DFT results

compound  space group  case  method  strain energy [meV/atom]  mean in-plane normal stress in the tension-positive convention [GPa]
Ge3Si3N8  P31c  +1% biaxial strain in the (0001) plane  MACE-MPA-0 (machine-learned potential)  2.679  3.649